First-principles data

Hf on In's site near the interface of amorphous HfO2 on amorphous In2O3, 3.0 Å into the amorphous In2O3 from interface 1 | DFT (r2SCAN) (remark: one site in one model; shallow levels aren't counted; includes a wider rearrangement of the stack) | stable charge state at the VBM of amorphous In₂O₃ 3 e | thermodynamically stable charge state for EF at the a-In₂O₃ CBM 1 e